Simulation summary

unsupported 6-cation-layer (101) slab cleaved from ferroelectric o-HfO2 (Pca21), polar axis c, with 1 × (OH⁻ added on the positive face and H⁺ added on the negative face) per 36 Å² cell
functional: r2SCAN+rVV10
remark: not checked against measurements
effective coordination number in cation layer 1 (counted from the polarization's positive face): 5.3
effective coordination number in cation layer 2 (counted from the polarization's positive face): 6.8
effective coordination number in cation layer 3 (counted from the polarization's positive face): 6.8
effective coordination number in cation layer 4 (counted from the polarization's positive face): 6.7
effective coordination number in cation layer 5 (counted from the polarization's positive face): 6.4
effective coordination number in cation layer 6 (counted from the polarization's positive face): 5.1